compound & space group & case & functional & result & experiment \\
\hline
zirconium carbosulfide MAX phase & - & neutral zirconium vacancy defect, 32-atom cell & PBE & DOS near E$_{F}$ (about ±0.4 eV) 0.259 states/eV per atom & - \\
(100) rutile vanadium dioxide surface & - & 9.2 Å film & PBE & workfunction 5.75 eV & VO2 (P21/c): work function = 4.81 eV \\
CsRbTiF6 & P3m1 & - & PET-MAD-S 1.6+D3(BJ) (machine-learned potential) & second-order elastic constant C$_{44}$ 16.93 GPa; polycrystalline Poisson's ratio ν (Hill average) 0.266; polycrystalline longitudinal elastic wave velocity v$_{l}$ 3.628 km s⁻¹; v$_{t}$ (polycrystal) 2.047 km s⁻¹; θ$_{D}$ from elastic constants 264.4 K & - \\
BiSbTe$_{3}$ & #10 & - & PBE+D3(BJ) & shear modulus (VRH average) 23.57 GPa; E$_{VRH}$ 58.36 GPa & - \\